Calculated properties

Compound; Space group; Case; Method; Result
CaZnAs; C2/m; -; DFT (PBEsol); lowest zone-centre optic mode frequency (negative when imaginary) 103.6 cm⁻¹
GaIn3Se2S2; P3m1, No. 156; neutral Ga antisite on the Se site (GaSe) (site 2 of 4), 48-atom simulation cell; HSE06+D3(BJ); "calculated widest DOS gap near the Fermi level EF 0.837 eV; calculated ε(lowest unoccupied) − ε(highest occupied) 0.000 eV"